{"formula": "ordered Ge0.5Si2.5N4", "sg": "I-4, no. 82", "xc": "PBE+D3(BJ)", "remark": "doubtful: it includes the strain energy of another functional's geometry", "formation enthalpy [eV atom⁻¹]": -0.95}
{"formula": "ordered NiSi0.125Ge0.875", "sg": "Pm, no. 6", "xc": "DFT (PBEsol)", "formation enthalpy [eV atom⁻¹]": -0.40}